{"formula": "chalcopyrite MgSiN2(110) surface", "case": "4.9-Å-thick slab", "xc": "TPSS", "remark": "doubtful: it includes the strain energy of another functional's geometry", "surface formation energy [J/m2]": 2.10}